DFT results

r2SCAN+rVV10 predicts that wurtzite-type GaN with indium substituted on 16.7% of the cation sites ((0001) film, in-plane biaxial strain 0%, a single quasi-random Ga40In8N48 configuration) has a density (ρ) of 6.351 g cm⁻³, an effective polar phonon frequency normal to the c axis of 536 cm-1 and an effective polar phonon frequency along c of 512 cm-1.
GGA-PBEsol predicts that randomly placed Ti vacancies in TiC in Fm-3m (concentration 24% on the titanium sublattice, 12.0 per 100 sites overall) (remark: many defects may have changed form on relaxing; some light atoms bonded to each other; not fully relaxed) has a D_calc of 4.02 g cm⁻³ and a ΔV/V_0 vs. the defect-free crystal with equal site count (uncertainty ≥ 0.5 percentage points) of 0.7 %.